Computed values

- In3GaP2As2 in Amm2, #38, strained +1.12% in shear between [100] and [010]: PET-MAD-S 1.6 (machine-learned potential) strain energy per atom 0.223 meV atom⁻¹, shearing stress 0.236 GPa
- Ga4AlP4Sb in Imm2, #44, biaxial ε∥ = -2%, (001) plane: r²SCAN (remark: without LO-TO splitting) highest phonon wavenumber at q = 0 (without LO–TO splitting) 453 cm-1
- Rb4TlBr5 in I4, #79: LDA (remark: doubtful) conduction-band effective mass 0.55 m₀
- Ba2Pd3Ga in Pmm2: BEEF-vdW D(E) averaged from about 0.2 eV below to about 0.2 eV above EF 0.478 states/eV per atom
- LaPtGe2As in I4mm, #107: GGA-PBEsol wavenumber of the lowest-lying optical phonon at the Brillouin zone centre (negative if imaginary) 64.97 cm-1
- Mg4SeO3 in Pm-3m, #221: PBEsol+D3 vt (polycrystal) 4.726 km/s, θD from elastic constants 668.4 K
- wolframite indium orthoniobate, at 2 GPa: CHGNet 0.3.0 (machine-learned potential) wavenumber of the lowest-lying optical phonon at the Brillouin zone centre (negative if imaginary) 97.97 cm-1
- In2AlGaSe6 in P1: rev-vdW-DF2 reciprocal of the direction-averaged inverse hole effective mass 0.350 m₀
- GaAl2P3 in I-4m2, #119, biaxial ε∥ = +1%, (001) plane: MS-B86bl atomic volume 21 Å^3/atom
- Rh4PtAl5 in P4/mmm, #123: rSCAN D(E) averaged from about 0.2 eV below to about 0.2 eV above EF 0.273 states/eV per atom
- NbAuLi in Cmme, #67: r2SCAN+rVV10+SOC D(E) averaged from about 0.2 eV below to about 0.2 eV above EF 0.437 states/eV per atom
- InSn3C3N in Pm, #6: GGA-PBEsol longitudinal wave velocity of the polycrystalline aggregate 5.942 km/s, vt (polycrystal) 3.420 km/s, θD from elastic constants 450.6 K
- CdPtSn2O6 in Cmmm, #65: MACE-MPA-0 (machine-learned potential) atomic volume 13 Å^3/atom
- Ag2Sn3 in P-3m1, #164: r²SCAN D(E) averaged from about 0.2 eV below to about 0.2 eV above EF 0.424 states/eV per atom
- Cu2SnGaP4 in I-4, #82: GGA-PBEsol calculated band gap Eg 0.0 eV
- CsPbSbBr6 in P312, #149: MACE-MPA-0 (machine-learned potential) (remark: without LO-TO splitting) highest phonon wavenumber at q = 0 (without LO–TO splitting) 176 cm-1